First-principles data

Crystal & Space group & Case & Method & Remark & Formation energy [eV per atom] \\
\hline
ZnCdMgO$_{3}$ & P2/m, No. 10 & - & PBEsol+D3 & doubtful: it includes the strain energy of another functional's geometry & -1.92 \\
Al$_{3}$NiPt$_{2}$Ti$_{2}$Hf & Amm2, No. 38 & - & PET-OMat-S (machine-learned potential) & - & -0.83 \\
Ba$_{2}$Ge$_{2}$AsP$_{3}$ & C2, No. 5 & - & r²SCAN & - & -0.71 \\
Ni$_{3}$Ba & P6$_{3}$/mmc, No. 194 & - & r²SCAN & - & 0.02 \\
GaAl$_{3}$Rh$_{8}$Fe$_{2}$Ag$_{2}$ & I4/mmm, No. 139 & - & GGA-PBEsol & - & -0.42 \\
Al$_{2}$SrH$_{2}$ & P$\bar{3}$m1, No. 164 & - & PET-MAD-S 1.6 (machine-learned potential) & - & -0.35 \\
LaMo2Si2C & P4/mmm & - & HSE & - & -0.53 \\
RhPoBr & C2/m, No. 12 & freestanding sheet, 1-layer slab & r2SCAN+rVV10 & doubtful: it includes the strain energy of another functional's geometry & -0.44 \\
CoPtGe & P3m1, No. 156 & - & HSE & doubtful: it includes the strain energy of another functional's geometry & -0.22 \\
CuAuF$_{6}$ & P2$_{1}$/c, No. 14 & - & HSE & doubtful: it includes the strain energy of another functional's geometry & -1.07 \\
YLu$_{3}$As$_{2}$SbBi & Pm, No. 6 & - & r²SCAN & - & -1.40 \\
Zr5Ti3Co2Ag6 & I4mm & - & r2SCAN+rVV10 & doubtful: it includes the strain energy of another functional's geometry & -0.05 \\
ordered Ge$_{0.5}$Si$_{0.5}$O$_{2}$ & P2$_{1}$/c, No. 14 & - & SCAN & doubtful: it includes the strain energy of another functional's geometry & -2.39 \\
CaOCl & C2/m, No. 12 & - & r2SCAN+D3(BJ)-ATM & - & -2.49 \\
Cd$_3$ZnSTeSe$_2$ & No. 38 & - & HSE & - & -0.67 \\
Ni$_{4}$Pt$_{3}$Co & P4/mmm, No. 123 & - & r2SCAN+rVV10 & doubtful: it includes the strain energy of another functional's geometry & -0.07 \\